DFT results

Q: What does HSE give for interstitial O near the orthorhombic Hf0.5Zr0.5O2(100)/amorphous Al2O3 interface (2.4 Å from interface 1 in a-Al2O3, bonded to 4 Al for q = 0 and to 3 Al for q = -2) (remark: one site in one model; a metastable level; not converged with the cell's size; this method missed its lab check; includes rebonding)?
A: The Franck–Condon level for the -1 → -2 charge change, measured up from the VBM of orthorhombic Hf0.5Zr0.5O2 is 4.19 eV, the lattice relaxation energy following the vertical -1 → -2 transition is 2.06 eV, the Franck–Condon level for the -2 → -1 charge change, measured up from the VBM of orthorhombic Hf0.5Zr0.5O2 is 0.67 eV, the lattice relaxation energy following the vertical -2 → -1 transition is 1.46 eV and the mass-weighted distortion ΔQ (-1/-2) is 3.4 amu^½ Å.